Ba3Sr3Bi2N2 [P63/mmc, hexagonal] by r2SCAN+rVV10 => magnetic moment per atom 0.00 μB per atom
WCoSi [Pnma, orthorhombic] by r2SCAN (remark: the magnetic order is undecided) => magnetic moment per atom 0.00 μB per atom
BiSbTe3 [P2/m] by HSE06+D3 => magnetic moment per atom 0.00 μB per atom
2H β-gallium monoselenide by optB86b-vdW => magnetic moment per atom 0.00 μB per atom
Ga4SnSb2S [I-42m, tetragonal] by r2SCAN+rVV10 => magnetic moment per atom 0.00 μB per atom
Ag2Cu2O3 [I41/amd, tetragonal] by r2SCAN+U => magnetic moment per atom 0.00 μB per atom
Nd3Au3Bi4 [I-43d, cubic] by r2SCAN+rVV10 (remark: 4f moments left out) => magnetic moment per atom 0.00 μB per atom
Pb2ZrTiO6 [P4mm] by r2SCANh => magnetic moment per atom 0.00 μB per atom
AlGeTe [R-3m] by r2SCAN+rVV10 => magnetic moment per atom 0.00 μB per atom
ThSbSe [P4/nmm] by rev-vdW-DF2 => magnetic moment per atom 0.00 μB per atom
NdCuAg [C2/m, monoclinic] by r2SCAN (remark: 4f moments left out) => magnetic moment per atom 0.00 μB per atom
Cs2Te3 [Cmc21, orthorhombic] by r2SCAN+rVV10 => magnetic moment per atom 0.00 μB per atom
eta-Zr3Zn3O by r2SCAN => magnetic moment per atom 0.05 μB per atom
CaCo2O4 [Pmmn, orthorhombic] by r2SCAN+U => magnetic moment per atom 0.00 μB per atom
Y2Fe2Ni15 [R-3m, rhombohedral] by r2SCAN => magnetic moment per atom 0.70 μB per atom
ThTc2Si2 [I4/mmm] by r2SCAN => magnetic moment per atom 0.00 μB per atom
Ni3Sb2Te2 [Cm, monoclinic] by r2SCAN+rVV10 => magnetic moment per atom 0.00 μB per atom
skutterudite cobalt triarsenide [Im-3, cubic] by r2SCAN => magnetic moment per atom 0.00 μB per atom
Ti3GeO8 [C222, orthorhombic] by r2SCAN+U+rVV10 => magnetic moment per atom 0.00 μB per atom
half-Heusler ScRhTe by HSE06 => magnetic moment per atom 0.00 μB per atom
CuIn2PSe2 [I-4m2, tetragonal] by HSE06+D3 => magnetic moment per atom 0.00 μB per atom
LaPdCd [P-62m, hexagonal] by r2SCAN => magnetic moment per atom 0.00 μB per atom
Sc3SeS2 [P63/mmc, hexagonal] by r2SCAN => magnetic moment per atom 0.00 μB per atom
SrNi2As2 [I4/mmm] by PBEsol => magnetic moment per atom 0.00 μB per atom
Zr10Sn3Sb3 [P-62m, hexagonal] by r2SCAN => magnetic moment per atom 0.00 μB per atom
Zr2RhCu [P21/m] by r2SCAN+rVV10 => magnetic moment per atom 0.00 μB per atom
Cu3TaTeSe2S [Cm, monoclinic] by r2SCAN+rVV10 => magnetic moment per atom 0.00 μB per atom
AgCuIn2Te2Se2 [C2, monoclinic] by r2SCAN+rVV10 => magnetic moment per atom 0.00 μB per atom
ZrMnPt6 [P4/mmm, tetragonal] by r2SCAN => magnetic moment per atom 0.62 μB per atom
SnP2Se6 [R3] by r2SCAN+rVV10 => magnetic moment per atom 0.00 μB per atom
Ti3NbIn2N2 [P3m1] by PBEsol => magnetic moment per atom 0.00 μB per atom
HgCd2Te3 [Cmc21, orthorhombic] by r2SCAN => magnetic moment per atom 0.00 μB per atom